Computed values

r²SCAN predicts that antifluorite dilithium sulfide (Fm-3m) has a B0 of 42 GPa. Experiment gives it a bulk modulus of 52 GPa.